Formula	Space group	System	Functional	Remark	Result
a-In–Ga–Zn–O with cation ratio In:Ga:Zn = 1:1:2	-	random atom, defect-free	HSE06 ΔSCF on r²SCAN geometries	not checked against measurements; a learned potential made the glass	site-averaged Ga 2p CLS (12 sites, site BE minus mean Ga BE in the defect-free film) -0.01 eV; Ga 2p core-level binding energy shift relative to the Ga average in the defect-free film (minimum over 12 sites) -0.43 eV; XPS binding-energy shift of Ga 2p from the gallium average in the defect-free film (highest value among 12 sites) 0.42 eV; 1-standard-deviation spread of the Ga 2p XPS chemical shift over 12 sites 0.25 eV; Ga 2p ⟨ΔE<sub>b</sub>⟩ over the 8 sites with bonds to 4 O (zero at the mean Ga binding energy of the film without defects) -0.04 eV; Ga 2p ⟨ΔE<sub>b</sub>⟩ over the 4 sites with bonds to 5 O (zero at the mean Ga binding energy of the film without defects) 0.05 eV
O<sub>2</sub> adsorbed on Rh(111) with an O precoverage of 11.9 nm⁻²	-	1.01 nm² cell	rev-vdW-DF2	-	net QTAIM charge on the adsorbate -0.59 e; Δφ on adsorption 0.01 eV; highest harmonic vibrational frequency of the adsorbate 830 cm^-1
ZrN (zirconium nitride)	Fm-3m	C trapped at a vacancy of Zr, C next to 1 N, host N displaced off the lattice sites	PBEsol on rescaled r²SCAN geometries	not checked against measurements	binding energy of interstitial carbon to the vacancy excluding ZPE (positive for attraction) 1.04 eV; vacancy trap binding energy for the carbon interstitial (attraction positive, r2SCAN ZPVE included) 1.00 eV
gaseous NbOF2⁻	-	singlet, anion of: difluorooxoniobium	ωB97X-D3(BJ)	-	d(Nb–O) 1.718 Å; r(Nb-F) (center to ligand) 1.933 Å; angle F-Nb-F 129 °; F–Nb–O angle 116 °
C54 TiSi2(001) with 8.3 O atoms per nm², deposited at random and annealed	-	mean of 2 samples, 157 Å² surface cell, with a the shortest axis and c the longest	r²SCAN	not checked against measurements; the bare face reconstructs in this cell	share of surface-reflected electrons that conserve k∥ 0.27; probability of electron reflection into another band 0.59
cubic indium phosphide	F-43m	P-site H, neutral, H relaxed off the site, like an interstitial beside a vacancy, 1e20 defects/cm³	HSE06 (partly with r²SCAN force constants) + T-matrix and Boltzmann transport	the same calculation in r2SCAN missed its lab check	lattice thermal conductivity κ<sub>L</sub> at 300 K for a boundary mean free path of 20 nm 3.27 W/mK; lattice thermal conductivity κ<sub>L</sub> at 300 K for a boundary mean free path of 100 nm 5.91 W/mK; lattice thermal conductivity κ<sub>L</sub> at 300 K for a boundary mean free path of 1000 nm 9.87 W/mK
pristine TiN(100)	-	reaction RuCp2 → C10H9Ru* + H* (by C-H scission, on the surface's metal atoms; RuCp2 = bis(cyclopentadienyl)ruthenium) at a full inhibitor layer of 3-hexyne (bound by hexyne → C6H9* + ½ H2; 2.8 per nm²), 1.78 nm² cell	r²SCAN+rVV10	not checked against measurements; a higher saddle may lie on the way; an unconfirmed saddle	transition-state energy relative to the separated reactants 2.23 eV; E<sub>TS</sub>(inhibited) − E<sub>TS</sub>(uninhibited), each at its best site 1.49 eV
pristine AlN(10-10)	-	intact adsorbed HBr, coverage 1.08 per nm²	r²SCAN on r²SCAN+rVV10 geometries	at best metastable, as a reacted form is lower	adsorption-induced vacuum level shift ΔE<sub>vac</sub> (relative to the surface without adsorbate) -0.62 eV
gaseous InMe3(PMe3)	-	name: trimethyl(trimethylphosphine)indium	ωB97X-D3(BJ)	-	zero-point energy E<sub>ZP</sub> 6.005 eV
isolated system of one neutral chlorine atom and one neutral calcium atom	-	lowest electronic state found, relative to the separate atoms	scalar-relativistic LDA	not checked against measurements	two-body interaction energy at 1.6 Å separation 4.703 eV; two-body interaction energy at 1.8 Å separation -1.019 eV; two-body interaction energy at 2 Å separation -3.693 eV
gas-phase reaction SiH3N(C(CH3)(NCH3))(CH3) → CH3NC(CH3)NCH2 + SiH4	-	-	ωB97M(2)//PBE0-D3(BJ)	not checked against measurements	enthalpy of reaction at 298 K 171.9 kJ mol⁻¹
hydrogenation of hfac* by CH<sub>3</sub>CH<sub>2</sub>OH* to hfacH* and CH<sub>3</sub>CH<sub>2</sub>O* on Ru(0001)	-	Hhfac: hexafluoroacetylacetone (enol), hfac: hexafluoroacetylacetonate	r²SCAN+rVV10//rev-vdW-DF2	the same calculation in rev-vdW-DF2 missed its lab check; a lower minimum lies just before the saddle; no saddle was found on the path	E<sub>a</sub> along the proposed path (from separately adsorbed reactants) 0.09 eV
one Pt atom on free-standing monolayer graphene with a single C vacancy at 2% biaxial stretching	-	-	rev-vdW-DF2 on r²SCAN+rVV10 geometries	the same calculation in r2SCAN+rVV10 missed its lab check	E<sub>ads</sub> at the most favorable site, referenced to the isolated atom, positive for binding 8.02 eV; E<sub>TS</sub> (through-sheet penetration, free atom = 0) -5.55 eV; energy change from an adatom on the pristine sheet to the most stable site -6.05 eV; transition-state energy for passing through the sheet, relative to an adatom on the pristine sheet -3.58 eV
single Bi atom on unsupported 1H-phase MoS<sub>2</sub> monolayer with a Mo vacancy and three of the S atoms bonded to it also missing, cut from the upper face	-	-	rev-vdW-DF2 on r²SCAN+rVV10 geometries	the same calculation in r2SCAN+rVV10 missed its lab check	E<sub>ads</sub> at the most favorable site, referenced to the isolated atom, positive for binding 2.65 eV; E<sub>TS</sub> (through-sheet penetration, free atom = 0) -1.07 eV; energy change from an adatom on the pristine sheet to the most stable site -2.25 eV; transition-state energy for passing through the sheet, relative to an adatom on the pristine sheet -0.67 eV
interstitial H at the metastable form of the coincidence interface of IrAl(110) with O-terminated α-quartz SiO2(0001)	-	one solute atom per 1.27 nm², matched at 10:6 surface cells, rotated by 0°, SiO2 strained by 1.4% and -0.6%	PBEsol	not checked against measurements; an idealized interface, with no sites tried inside the SiO2; the partner has distorted; the clean interface may be only metastable	lowest segregation energy relative to an interstitial site in bulk IrAl (negative = favored) -2.46 eV
Al dopant on the Hf site at the 180° (010) domain wall in orthorhombic Pca2_1 HfO<sub>2</sub>	-	with the tetragonal pattern kept and the polar layers in register, charge -1, defect at (0, 0, 0) of the non-polar parent's cell, one defect per 53 Å² of wall	HSE06 on r²SCAN+rVV10 geometries	not checked against measurements; uncorrected for its images' field, which can attract the wall	magnitude of the energy change of the defect from one domain to the other 0.001 eV
the reaction CH2CC* → CHCC* + H* on Al/Sc-terminated Al3Sc(111)	-	-	RPBE//rev-vdW-DF2	not checked against measurements	ΔE<sub>rxn</sub> (species adsorbed separately) -0.22 eV
the gas-phase dissociation TiCl4(NCMe) → TiCl4 + MeCN	-	NCMe: acetonitrile	ωB97M-V//ωB97X-D3(BJ)	not checked against measurements	bond dissociation energy D_0 0.37 eV
Ni(CH<sub>3</sub>N(CH<sub>2</sub>)CH<sub>2</sub>CH(CH<sub>3</sub>)O) on the Ni(111) surface	-	-	rev-vdW-DF2	this method missed its lab check	ΔE<sub>form</sub>, energy zero set by solid Ni and CH<sub>4</sub>, NH<sub>3</sub>, H<sub>2</sub>O and H<sub>2</sub> gases 4.53 eV
polar orthorhombic (Pca21) HfO2 with Si on 6.25% of the cation sites and uncompensated vacancies on 3.12% of the O sites	-	stress-free, one quasi-random Hf30Si2O62 cell, single domain, axis 1 the long one and 3 along the polarization as counted from fluorite	PBEsol	not checked against measurements	piezoelectric modulus e<sub>33</sub> -1.57 C m⁻²; piezoelectric modulus e<sub>31</sub> -1.21 C m⁻²; piezoelectric modulus e<sub>32</sub> -0.99 C m⁻²; piezoelectric modulus e<sub>15</sub> -0.18 C m⁻²; piezoelectric modulus e<sub>24</sub> 0.86 C m⁻²
hydroxylated α-Al<sub>2</sub>O<sub>3</sub> (0001) facet with bridge-bonded OH at a surface concentration of 15.3/nm²	-	Zr atom (bonded to 4 N, and to O of the surface) of intact adsorbed Zr(NMe2)4, coverage 0.73 per nm²	r²SCAN ΔSCF on r²SCAN+rVV10 geometries	not checked against measurements; less sure for a transition metal in a compound	core-level Zr 3d5/2 binding-energy shift (relative to Zr bonded to 4 N in gaseous Zr(NMe2)4) -0.42 eV; initial-state part of the Zr 3d5/2 shift (relative to Zr bonded to 4 N in gaseous Zr(NMe2)4) 0.38 eV; final-state (screening) part of the Zr 3d5/2 shift (relative to Zr bonded to 4 N in gaseous Zr(NMe2)4) -0.80 eV
the gas-phase reaction [Sr(OtBu)2]2 → 2 Sr(OtBu)2	-	-	a collision-limit estimate on ωB97M(2)//PBE0-D3(BJ)	not checked against measurements	upper bound on log10(k∞/s⁻¹) at 200 °C -7.2; upper bound on log10(k∞/s⁻¹) at 300 °C -2.0; upper bound on log10(k∞/s⁻¹) at 400 °C 1.5
CH<sub>2</sub>CHCHCH<sub>2</sub> adsorbed on the Si-terminated (112) surface of tetragonal MoSi<sub>2</sub>	-	-	detailed balance with unit sticking on rev-vdW-DF2	this method missed its lab check on binding energies	log10 k<sub>des</sub>(200 °C) in s⁻¹ -5.1; log10 k<sub>des</sub>(300 °C) in s⁻¹ -1.0; log10 k<sub>des</sub>(400 °C) in s⁻¹ 1.8
the reaction HCHO* → CH2* + O* on Si-terminated NbSi2(10-12)	-	-	rev-vdW-DF2	not checked against measurements; the surface itself rearranges	ΔE<sub>rxn</sub> (species adsorbed separately) -1.43 eV
NF<sub>3</sub> on a-Si<sub>3</sub>N<sub>4</sub> with 4.3 NH<sub>2</sub> and 4.3 NH per nm²	-	coverage 0.86 per nm², intact	RPBE-D3//r²SCAN+rVV10	not checked against measurements; one small patch, and a learned potential made the glass; the surface is metastable, as it has a lower form; at best metastable, as a reacted form is lower in r2SCAN+rVV10	adsorption energy, negative when adsorption is favourable -0.15 eV
dissociative (e,2e) ionization of gas-phase SnF(NH<sub>2</sub>)<sub>3</sub> to NH<sub>2</sub>⁺ and neutral SnF(NH<sub>2</sub>)<sub>2</sub>	-	-	ωB97M-V//ωB97X-D3(BJ)	not checked against measurements	thermodynamic threshold (T = 0 K) 14.23 eV
gaseous InC7H17O2, the monomer of In2(mmp)2(Me)4	-	from the crystal with space group P21/c, 2 formula units per primitive cell	rev-vdW-DF2	-	magnitude of the molecular dipole 3.45 D
surface reaction Ta(CH<sub>3</sub>)(NH<sub>3</sub>)Cl<sub>2</sub>(a) → Ta(CH<sub>3</sub>)(NH<sub>2</sub>)Cl<sub>2</sub>(a) + H(a) on the N termination of ε-TaN(10-11)	-	-	optB88-vdW//rev-vdW-DF2	the same calculation in rev-vdW-DF2 missed its lab check	forward barrier E<sub>a</sub>,fwd, referenced to the adsorbed reactant 0.73 eV
gaseous AuCl(CO)	-	-	PBE0-D3(BJ)	-	dipole moment of the molecule, μ 3.67 D; ε<sub>HOMO</sub> -8.31 eV; calculated HOMO/LUMO gap, ΔE<sub>H</sub>-L 5.98 eV; ZPE 25.0 kJ mol⁻¹; standard entropy S° at 298 K 297 J/(mol K); strongest IR band position (harmonic) 2229 cm^-1
H/Cu(111) at a coverage of 6.1 atoms/nm²	-	recoil ejection of H from the surface, kick along the outward normal to the H atom, which has 3 H-Cu bonds to the surface and is outermost, 0.66 nm² cell at 0 K	r²SCAN molecular dynamics	not checked against measurements	estimated final outward KE of ejected H following a recoil of 2.816 eV 0.07 eV; estimated final outward KE of ejected H following a recoil of 4.128 eV 1.39 eV
reaction of H<sub>3</sub>O⁺(aq) with the SiCN model cluster Si(OH)<sub>3</sub>-NHSi(CH<sub>3</sub>)<sub>3</sub> that hydrolyzes the Si–N bond	-	3 further explicit waters, etchant at 1 mol/L, associative path	ωB97M-V/SMD//B3LYP-D4	this method missed its lab check; the vibrations don't confirm a saddle	G<sub>rel</sub> of the 1st TS (forming Si–O bond, 25 °C, zero at separated reactants) 21.4 kJ mol⁻¹
gas-phase reaction SF5 → SF4 + F	-	-	CCSD(T)//PBE0-D3(BJ)	not checked against measurements	reaction enthalpy for bond cleavage at 298 K 156.8 kJ mol⁻¹